DFT results

PET-OMat-S (machine-learned potential) gives B3N2P in P-6m2 (remark: doubtful: it includes the strain energy of another functional's geometry) a formation energy of -0.29 eV per atom. DFT (PBE) predicts that AgSbS2 in R3m has a formation energy of -0.13 eV per atom. Experimentally, AgSbS2 (phase not stated) has a formation enthalpy of -103 kJ/mol (298 K, EMF). PW91 predicts that NiHfSi₄ in P2/c (remark: doubtful: it includes the strain energy of another functional's geometry) has a formation energy of -0.20 eV per atom. PET-OMat-S (machine-learned potential) gives ReWS₂Te₂ in P-6m2 (remark: doubtful: it includes the strain energy of another functional's geometry) a formation energy of -0.24 eV per atom. DFT (PBE) gives GaAl5P3As3 in Cm a formation energy of -0.52 eV per atom. BLYP+D3(BJ) gives silicon dioxide (SiO₂) in I4₁/amd a formation energy of -2.67 eV per atom. In the lab, SiO2 (amorphous, glass) shows a formation enthalpy of -903.49 kJ/mol. SevenNet-l3i5 (machine-learned potential) gives InZrMgC in P-6m2 a formation energy of -0.28 eV per atom. DFT (r2SCAN) predicts that ordered Ta₀.₈Nb₀.₂C in I4/mmm (remark: doubtful: it includes the strain energy of another functional's geometry) has a formation energy of -0.72 eV per atom. LAK predicts that CuNb in Pm-3m has a formation energy of 0.19 eV per atom. DFT (PBE) predicts that ZnMgTl₂H₆ in Fm-3m (remark: doubtful: it includes the strain energy of another functional's geometry) has a formation energy of 0.20 eV per atom. MACE-MPA-0 (machine-learned potential) predicts that ReWSe₂Te₂ in P3m1 (remark: doubtful: it includes the strain energy of another functional's geometry) has a formation energy of -0.13 eV per atom. DFT (r2SCAN) predicts that AlSc₂N₃ in P-3m1 (P-3m1 order with 17% unlike pairs) has a formation energy of -1.87 eV per atom.